Calculated properties

When the Si-S pair (Si_{Al}–S_{N}) in wurtzite AlN (q = +1, S = 1/2, approximate Cs symmetry) is calculated with r2SCAN on HSE06 geometries, the total spin population on the Al atoms is 0.25 electrons, the total spin population on the N atoms is 0.36 electrons, the total spin population on the S atoms is 0.01 electrons and the total spin population on the Si atoms is 0.38 electrons.
When the Mg-Ga pair (Mg_{Al}–Ga_{Al}) in alpha-Al2O3 (q = +2, S = 3/2, approximately C1 symmetry) is calculated with HSE06, the total spin population on the Al atoms is -0.06 electrons, the total spin population on the Ga atoms is 0.00 electrons, the total spin population on the Mg atoms is 0.00 electrons and the total spin population on the O atoms is 3.06 electrons.
We ran DD-PBE0 on HSE06 geometries on Al on Ti's site next to F on O's site in rutile TiO2 (space group P42/mnm) (charge +1, spin 1/2, about C1 symmetry) and found that its total spin population on the Al atoms is -0.01 electrons, its total spin population on the F atoms is 0.00 electrons, its total spin population on the O atoms is 1.06 electrons and its total spin population on the Ti atoms is -0.05 electrons.
When the vacancy-Al pair (V_{O}–Al_{Zr}) in monoclinic ZrO2 (net charge 0, electron spin 1/2, host O site with 3 bonds to Zr averaging 2.09 Å, symmetry close to C1) is calculated with HSE06, the total spin population on the Al atoms is 0.05 electrons, the total spin population on the O atoms is 0.31 electrons and the total spin population on the Zr atoms is 0.64 electrons.